First-principles data

[DFT-r2SCAN] amorphous InGaZnO4 (cooled at 270 K/ps), O atom (bonded to 2 Ga and 2 Zn at 1.86 to 2.21 Å), defect-free, quenched sample 4 (remark: such values missed their lab check; a learned potential made the glass): ¹⁷O QCC (C_Q) = -3.88 MHz, asymmetry parameter η of the electric field gradient tensor = 0.84